DFT results

CdAg2SiSe2S2 (Fmm2, No. 42) / r²SCAN / average QTAIM charge of Ag 0.39 e / average QTAIM charge of Cd 0.91 e / average QTAIM charge of Si 2.44 e / average QTAIM charge of Se -0.95 e / average QTAIM charge of S -1.12 e